Simulation summary

rev-vdW-DF2//r2SCAN+rVV10 gives the reaction O(surface) + H2S(g) → S(surface) + H2O(g) on initially bare wurtzite ZnO(10-10), after replacing 0.7 O per nm² by S (1.34 nm² cell) (remark: not checked against measurements) an average ΔE of reaction over the coverage range from zero to the present coverage of -1.15 eV.
RPBE//r2SCAN+rVV10 gives the reaction 1/2 F2(g) → F(surface) on F-covered TiN(100) at a coverage of 1.4 F atoms/nm², starting from the clean surface (cell area 0.71 nm²) (remark: not checked against measurements) an average ΔE of reaction over the coverage range from zero to the present coverage of -4.14 eV.
RPBE//r2SCAN+rVV10 predicts that the reaction F(g) → F(surface) on aluminum (110) surface, bare before adsorption, with 4.4 × 10¹⁴ F atoms/cm² adsorbed (cell area 0.90 nm²) (remark: r2SCAN+rVV10 missed its lab check; a rebuilt layer, which a real surface needn't reach) has an average ΔE of reaction over the coverage range from zero to the present coverage of -5.25 eV.
r2SCAN+rVV10 gives the reaction O(g) → O(surface) on copper (110) surface, bare before adsorption, with 22.3 × 10¹⁴ O atoms/cm² adsorbed (cell area 0.72 nm²) (remark: this method missed its lab check; a rebuilt layer, which a real surface needn't reach; r2SCAN+rVV10's magnetism here may be an artefact) an average ΔE of reaction over the coverage range from zero to the present coverage of -4.43 eV.
rev-vdW-DF2//r2SCAN+rVV10 predicts that the reaction OH(surface) + 1/2 F2(g) → F(surface) + 1/2 O2(g) + 1/2 H2(g) on hydroxylated anatase TiO2(001), with 4.7 terminal OH per nm², after replacing 0.8 OH per nm² by F (1.28 nm² cell) (remark: not checked against measurements) has an average ΔE of reaction over the coverage range from zero to the present coverage of -0.72 eV.
r2SCAN+rVV10 gives the reaction H(g) → H(surface) on initially bare Si(111), with adatoms and rest atoms (2×2), after adsorbing 11.7 H per nm² (1.53 nm² cell) (remark: this method missed its lab check on metals; a rebuilt layer, which a real surface needn't reach) an average ΔE of reaction over the coverage range from zero to the present coverage of -3.06 eV.
r2SCAN+rVV10 predicts that the reaction HF(g) → HF(surface, split or whole) on α-quartz SiO2(0001) with 9.7 OH per nm² before adsorption, all in geminal Si(OH)2 pairs, after taking up 1.4 HF per nm² (cell area 1.44 nm²) (remark: not checked against measurements) has an average ΔE of reaction over the coverage range from zero to the present coverage of -0.74 eV and a mean differential reaction energy over the coverage step from 0.7 per nm² to this coverage of -0.75 eV.
rev-vdW-DF2//r2SCAN+rVV10 gives the reaction HCl(g) → HCl(surface, split or whole) on restructured a-Al2O3 with OH groups after adsorption of 0.9 HCl molecules per nm² (cell area 1.11 nm²) (remark: not checked against measurements; a rebuilt layer, which a real surface needn't reach; one patch of a glass that a learned potential made) an average ΔE of reaction over the coverage range from zero to the present coverage of -1.11 eV.
r2SCAN+rVV10 predicts that the reaction OH(surface) + 1/2 F2(g) → F(surface) + 1/2 O2(g) + 1/2 H2(g) on GaN(0001), with OH on three in four of the top Ga atoms and H2O on the rest, after replacing 2.9 OH per nm² by F (1.05 nm² cell) (remark: not checked against measurements; the polar slab has an unscreened field; the starting surface has a lower form) has an average ΔE of reaction over the coverage range from zero to the present coverage of -0.65 eV.
RPBE//r2SCAN+rVV10 predicts that the reaction F(g) → F(surface) on initially clean NiSi(010) (Pnma setting, b the shortest axis) after adsorption of 0.9 F/nm² (cell area 1.13 nm²) (remark: not checked against measurements; a rebuilt layer, which a real surface needn't reach; the starting surface has a lower form) has an average ΔE of reaction over the coverage range from zero to the present coverage of -5.14 eV.
rev-vdW-DF2//r2SCAN+rVV10 gives the reaction N(surface) + 3 HF(g) → 3 F(surface) + NH3(g) on reconstructed clean β-Si3N4(0001) surface after replacement of 2.0 N atoms per nm² with 3 F each (cell area 1.50 nm²) (remark: not checked against measurements; a rebuilt layer, which a real surface needn't reach; its edge-sharing tetrahedra may be unusually reactive) an average ΔE of reaction over the coverage range from zero to the present coverage of -8.42 eV and a mean differential reaction energy over the coverage step from 1.3 per nm² to this coverage of -9.19 eV.
r2SCAN+rVV10 predicts that the reaction Br(g) → Br(surface) on initially bare Ag(100), after adsorbing 9.0 Br per nm² (1.33 nm² cell) (remark: this method missed its lab check; a rebuilt layer, which a real surface needn't reach) has an average ΔE of reaction over the coverage range from zero to the present coverage of -2.76 eV.
r2SCAN+rVV10 gives the reaction H2O(g) → O(surface) + H2(g) on tungsten (110) surface, bare before adsorption, with 21.2 × 10¹⁴ O atoms/cm² adsorbed (cell area 0.85 nm²) (remark: this method missed its lab check; a rebuilt layer, which a real surface needn't reach; this coverage is unstable against its neighbours, or a lower structure was missed) an average ΔE of reaction over the coverage range from zero to the present coverage of -1.17 eV.
RPBE//r2SCAN+rVV10 gives the reaction 1/2 I2(g) → I(surface) on iridium (111) surface, bare before adsorption, with 1.3 × 10¹⁴ I atoms/cm² adsorbed (cell area 0.76 nm²) (remark: r2SCAN+rVV10 missed its lab check) an average ΔE of reaction over the coverage range from zero to the present coverage of -1.34 eV.
rev-vdW-DF2//r2SCAN+rVV10 gives the reaction OH(surface) + 1/2 F2(g) → F(surface) + 1/2 O2(g) + 1/2 H2(g) on a-InGaZnO4 with surface OH (rearranged structure) after OH → F exchange at 5.2 sites/nm² (cell area 1.16 nm²) (remark: not checked against measurements; one patch of a glass that a learned potential made) an average ΔE of reaction over the coverage range from zero to the present coverage of -0.44 eV.
rev-vdW-DF2//r2SCAN+rVV10 gives the reaction H2S(g) → S(surface) + H2(g) on S-covered RuAl(110) at a coverage of 4.0 S atoms/nm², starting from the clean surface (cell area 1.00 nm²) (remark: r2SCAN+rVV10 missed its lab check; r2SCAN+rVV10's magnetism here may be an artefact) an average ΔE of reaction over the coverage range from zero to the present coverage of -2.23 eV.